Relaxed structures from a DFT study of atomic N adsorbed on β-Si3N4(0001) with 6.0 Cl and 6.0 NH per nm²

They can include metastable forms and reference structures, such as a clean host or a free molecule. Learned potentials proposed many of the starting structures, and made any amorphous part.

A slab (Cl9H27N61Si45, net moment 1 μB), relaxed in r2SCAN+rVV10 with the first 60 atoms held:
142
Lattice="13.1581 0 0 -6.5791 11.3953 0 0 0 26" pbc="T T F"
H 10.907 0.976 5
H 6.859 1.361 5
H 1.971 1.461 5
H 4.328 4.775 5
H 0.28 5.159 5
H 8.55 5.26 5
H -2.251 8.573 5
H 6.859 8.957 5
H 1.971 9.058 5
H 4.546 1.866 5.36
H -0.657 2.727 5.36
H 9.268 3.005 5.359
H -2.033 5.664 5.36
H 5.922 6.525 5.36
H 2.689 6.803 5.359
H 4.546 9.463 5.36
H -0.657 10.323 5.36
H -3.89 10.602 5.359
N 8.772 0 6.197
Si 10.487 0.212 6.197
Si 7.731 1.379 6.197
Si 1.52 2.207 6.197
N -0.203 2.392 6.197
N 4.609 2.426 6.197
N 8.752 2.779 6.197
N 2.193 3.798 6.197
Si 3.908 4.011 6.197
Si 1.152 5.177 6.197
Si 8.099 6.006 6.197
N -1.97 6.225 6.197
N 6.376 6.191 6.197
N 2.173 6.577 6.197
N -4.386 7.597 6.197
Si -2.672 7.809 6.197
Si 7.731 8.975 6.197
Si 1.52 9.804 6.197
N -0.203 9.989 6.197
N 4.609 10.023 6.197
N -4.406 10.375 6.197
N 4.386 0 7.649
N 10.985 1.02 7.649
N 1.97 1.372 7.649
N 6.782 1.406 7.649
Si 5.059 1.591 7.649
Si -1.152 2.42 7.649
Si 9.251 3.586 7.649
N -2.193 3.799 7.649
N 4.406 4.818 7.649
N 0.203 5.205 7.649
N 8.549 5.171 7.649
Si -1.52 5.389 7.649
Si 5.427 6.218 7.649
Si 2.672 7.384 7.649
N 4.386 7.597 7.649
N -2.173 8.617 7.649
N 1.97 8.969 7.649
N 6.782 9.003 7.649
Si 5.059 9.188 7.649
Si -1.152 10.017 7.649
Si -3.908 11.183 7.649
N 8.772 -0.001 9.105
Si 10.489 0.205 9.099
Si 7.736 1.383 9.098
Si 1.511 2.208 9.1
N -0.215 2.388 9.099
N 4.616 2.417 9.098
N 8.755 2.789 9.098
N 2.189 3.797 9.107
Si 3.906 4.001 9.089
Si 1.156 5.184 9.1
Si 8.093 6.008 9.099
N -1.959 6.217 9.099
N 6.367 6.191 9.097
N 2.173 6.589 9.096
N -4.385 7.597 9.105
Si -2.668 7.803 9.099
Si 7.736 8.98 9.099
Si 1.511 9.805 9.099
N -0.217 9.986 9.1
N 4.618 10.016 9.098
N -4.405 10.389 9.099
N 4.381 4.83 10.521
N 10.97 1.025 10.552
N 1.985 1.388 10.555
N 6.786 1.389 10.551
Si 5.07 1.595 10.564
Si -1.16 2.413 10.559
Si 9.248 3.596 10.559
N -2.193 3.799 10.649
N 0.21 5.193 10.557
N 8.557 5.181 10.554
Si -1.509 5.387 10.56
Si 5.415 6.208 10.552
Si 2.671 7.394 10.556
N 4.386 7.596 10.644
N -2.195 8.625 10.552
N 1.981 8.977 10.55
N 6.784 8.98 10.55
Si 5.068 9.183 10.556
Si -1.162 10.012 10.561
Si -3.91 11.194 10.56
N 4.385 0.005 10.656
N -0.138 2.399 11.922
N 4.595 2.503 11.929
N 8.721 2.722 11.923
N 6.417 6.156 11.935
N -2.006 6.28 11.923
N 2.156 6.52 11.925
N -0.142 9.986 11.923
N 4.58 10.074 11.922
N -4.439 10.317 11.921
Si 10.466 0.217 11.992
Si 7.737 1.351 11.991
Si 1.541 2.225 11.999
Si 3.896 4.045 11.973
Si 1.161 5.158 12
Si 8.102 6.012 11.999
Si -2.705 7.815 11.99
Si 7.729 8.951 11.995
Si 1.537 9.814 11.995
N 2.202 3.802 12.089
N 8.759 7.589 12.059
N 2.195 11.39 12.057
H 4.567 1.971 12.791
H -0.596 2.669 12.784
H 9.186 2.979 12.785
H -2.008 5.752 12.787
H 5.927 6.385 12.795
H 2.69 6.722 12.762
H 4.57 9.542 12.783
H -0.598 10.246 12.788
H -3.983 10.58 12.785
N 4.328 5.063 13.364
Cl 10.968 1.099 13.794
Cl 2.042 1.335 13.797
Cl 6.728 1.332 13.797
Cl 8.618 5.141 13.803
Cl 0.141 5.157 13.8
Cl -2.206 8.697 13.794
Cl 2.047 8.938 13.794
Cl 6.719 8.945 13.797
Cl 4.521 4.168 14.754
